DFT results

diamond-cubic Ge (space group Fd-3m), substitutional Ir impurity (Ir<sub>Ge</sub>) by DD-RSH-CAM (remark: an unsure finite-size correction; spin-orbit coupling matters here, and is left out; less sure for a partly filled d or f shell; a charge may not be stable; this method missed its lab check) => transition level above valence band (+1/0) 0.10 eV, transition level below conduction band (+1/0) 0.61 eV
zinc-blende InP (space group F-43m), Ga on P's site, net spin 2 μB at charge 0 and 1 μB at charge -1 by HISS (remark: the spin is unsure; this method missed its lab check) => transition level above valence band (0/-1) 0.95 eV, transition level below conduction band (0/-1) 0.78 eV